Simulation summary

crystal & symmetry & functional & remark & formation enthalpy [eV per atom] & lab value \\
\hline
CoPtB₂ & I-4m2, #119 & r2SCAN & doubtful: it includes the strain energy of another functional's geometry & -0.03 & - \\
SnCd₂Ag₄Mg & R-3m, #166 & LDA & - & -0.10 & - \\
BiMnMg & F-43m, #216 & PET-OMat-S (machine-learned potential) & - & 0.16 & - \\
Al2AsP & Imm2 & PET-OMAD-S (machine-learned potential) & - & -0.10 & - \\
HgCd₂Mg₂Se₅ & P3m1, #156 & RPBE & doubtful: it includes the strain energy of another functional's geometry & -0.82 & - \\
TlAuO₂ & P4mm, #99 & LDA & doubtful: it includes the strain energy of another functional's geometry & -0.30 & - \\
Li9Ge4 & P63/mmc & r2SCAN & doubtful: it includes the strain energy of another functional's geometry & -0.37 & - \\
Ta₂NbV₂C₅ & Imm2, #44 & PBE & - & -0.54 & - \\
Co₆MoNb & P-6m2, #187 & PET-OMat-S (machine-learned potential) & - & -0.12 & - \\
Heusler LiAg2Sn & Fm-3m & PBE & - & -0.24 & - \\
AgFeNiAl & F-43m & PBEsol & doubtful: it includes the strain energy of another functional's geometry & 0.01 & - \\
PtNiGeSi & Pmn2₁, #31 & r2SCAN & - & -0.47 & - \\
TiSnPb₂O₆ & R3m, #160 & r2SCAN & doubtful: it includes the strain energy of another functional's geometry & -2.13 & - \\
CuZrP & P-62m, #189 & PBE & - & -0.80 & - \\
NiFeCs₂F₆ & R3m, #160 & PBE+U & - & -2.70 & - \\
EuGe2-type CaSi2 & P-3m1 & PBEsol & - & -0.40 & CaSi2 (R-3m): formation enthalpy = -151.04 kJ/mol \\
ScBiO₃ & Pm-3m, #221 & revPBE & doubtful: it includes the strain energy of another functional's geometry & -1.85 & - \\
SbB2N3 & C2/m & LDA & doubtful: it includes the strain energy of another functional's geometry & -0.56 & - \\
ZrTa₃C₄ & Cmmm, #65 & MS2 & - & -0.69 & - \\
YSc₆N₇ & R-3m, #166 & r2SCAN & doubtful: it includes the strain energy of another functional's geometry & -2.16 & - \\
Al₂NiTi & Pmc2₁, #26 & LDA & doubtful: it includes the strain energy of another functional's geometry & -0.35 & - \\
ZnGeN₂ & P-6m2, #187 & LDA & - & 0.41 & - \\
Al₂NAs & Cm, #8 & r2SCAN & - & -0.78 & - \\
BiAuCl₄ & Cmmm, #65 & revTPSS & doubtful: it includes the strain energy of another functional's geometry & -0.55 & - \\